Computed values

According to PET-OMat-S (machine-learned potential), a nanosheet of Cr₃PtSe₈ (remark: doubtful: the cell and its end members may not have kept one structure) has a ΔE_mix vs. isostructural 2D CrSe₂ and 2D PtSe₂ of 20.41 meV atom⁻¹.